According to PBEsol on HSE06 bands, conduction-band electrons in ilmenite-type ZnGeO3 in R-3 has a density of states mass of all valleys at 300 K of 0.27 m_e, an effective density of states at 300 K of 0.35 ×10¹⁹ per cm³, a modelled Seebeck coefficient at 1e18 per cm3 at 300 K of -280 μV/K, a modelled highest power factor at 300 K of 3.9 μW/(cm K²), an electronic permittivity of 3.90 and a static permittivity of 15.1.

At the PBEsol on HSE06 bands with spin–orbit coupling level, conduction-band electrons in cinnabar (HgS) shows a density of states mass of all valleys at 300 K of 0.54 m_e, an effective density of states at 300 K of 1.0 ×10¹⁹ per cm³, a modelled Seebeck coefficient at 1e18 per cm3 at 300 K of -410 μV/K, a modelled highest power factor at 300 K of 3.8 μW/(cm K²), an electronic permittivity of 7.50 and a static permittivity of 19.8.

At the PBEsol on HSE06 bands with spin–orbit coupling level, conduction-band electrons in chalcopyrite ZnSiAs2 (remark: The power factor isn't converged with the carriers' mesh of wavevectors) shows a density of states mass of all valleys at 300 K of 0.54 m_e, an effective density of states at 300 K of 1.0 ×10¹⁹ per cm³, a modelled Seebeck coefficient at 1e18 per cm3 at 300 K of -390 μV/K, a modelled highest power factor at 300 K of 33 μW/(cm K²), an electronic permittivity of 10.9 and a static permittivity of 12.5.

At the PBEsol on HSE06 bands with spin–orbit coupling level, p-type transport in ferroelectric orthorhombic HfO2 shows a density of states mass of all valleys at 300 K of 2.5 m_e, an effective density of states at 300 K of 10 ×10¹⁹ per cm³, a modelled Seebeck coefficient at 1e18 per cm3 at 300 K of 570 μV/K, a modelled highest power factor at 300 K of 3.9 μW/(cm K²), an electronic permittivity of 4.40 and a static permittivity of 23.4.

At the PBEsol on HSE06 bands level, conduction-band electrons in zinc-blende ZnSe in F-43m shows a density of states mass of all valleys at 300 K of 0.14 m_e, an effective density of states at 300 K of 0.12 ×10¹⁹ per cm³, a modelled Seebeck coefficient at 1e18 per cm3 at 300 K of -210 μV/K, a modelled highest power factor at 300 K of 5.3 μW/(cm K²), an electronic permittivity of 6.20 and a static permittivity of 9.3.

At the PBEsol on HSE06 bands level, conduction-band electrons in beta-Mg2Si (remark: The power factor isn't converged with the carriers' mesh of wavevectors) shows a density of states mass of all valleys at 300 K of 0.59 m_e, an effective density of states at 300 K of 1.1 ×10¹⁹ per cm³, a modelled Seebeck coefficient at 1e18 per cm3 at 300 K of -370 μV/K, a modelled highest power factor at 300 K of 29 μW/(cm K²), an electronic permittivity of 14.0 and a static permittivity of 21.8.

According to PBEsol on HSE06 bands, p-type transport in baddeleyite (ZrO2) has a density of states mass of all valleys at 300 K of 3.6 m_e, an effective density of states at 300 K of 17 ×10¹⁹ per cm³, a modelled Seebeck coefficient at 1e18 per cm3 at 300 K of 610 μV/K, a modelled highest power factor at 300 K of 4.5 μW/(cm K²), an electronic permittivity of 4.60 and a static permittivity of 20.5.

At the PBEsol on HSE06 bands with spin–orbit coupling level, conduction-band electrons in chalcopyrite MgGeP2 shows a density of states mass of all valleys at 300 K of 0.38 m_e, an effective density of states at 300 K of 0.60 ×10¹⁹ per cm³, a modelled Seebeck coefficient at 1e18 per cm3 at 300 K of -330 μV/K, a modelled highest power factor at 300 K of 13 μW/(cm K²), an electronic permittivity of 8.40 and a static permittivity of 10.8.

At the PBEsol on HSE06 bands level, conduction-band electrons in chalcopyrite AlAgS2 in I-42d shows a density of states mass of all valleys at 300 K of 0.24 m_e, an effective density of states at 300 K of 0.30 ×10¹⁹ per cm³, a modelled Seebeck coefficient at 1e18 per cm3 at 300 K of -270 μV/K, a modelled highest power factor at 300 K of 5.0 μW/(cm K²), an electronic permittivity of 5.10 and a static permittivity of 7.6.

According to PBEsol on HSE06 bands with spin–orbit coupling, electrons in GeS2 in I-42d has a density of states mass of all valleys at 300 K of 2.2 m_e, an effective density of states at 300 K of 8.1 ×10¹⁹ per cm³, a modelled Seebeck coefficient at 1e18 per cm3 at 300 K of -530 μV/K, a modelled highest power factor at 300 K of 4.5 μW/(cm K²), an electronic permittivity of 5.10 and a static permittivity of 8.2.

According to PBEsol on HSE06 bands, conduction-band electrons in ordered Hf0.25Zr0.75O2 in I-42m has a density of states mass of all valleys at 300 K of 0.97 m_e, an effective density of states at 300 K of 2.4 ×10¹⁹ per cm³, a modelled Seebeck coefficient at 1e18 per cm3 at 300 K of -440 μV/K, a modelled highest power factor at 300 K of 3.3 μW/(cm K²), an electronic permittivity of 4.70 and a highest phonon energy of 94 meV.